DFT results

Co7GeSi in P3m1 / PBE / calculated density 8.500 g/cc / ⟨dNN⟩ 2.371 Å / lattice parameter a 3.971 Å / c lattice constant 7.343 Å / avg. 1NN shell distance (Co site) 2.545 Å
Mg3Bi2S2Cl8 in C2/m / PBE+D3 (remark: doubtful: it includes the strain energy of another functional's geometry) / formation energy from the elements -1.27 eV/atom